Calculated properties

[GGA-PBE] tetragonal KAu4Sn2 in I4/mcm: average DOS within approximately ±0.4 eV of the Fermi level = 0.342 states/eV per atom
[r²SCAN] A15 Zr3Sn in Pm-3n: average DOS within approximately ±0.4 eV of the Fermi level = 1.229 states/eV per atom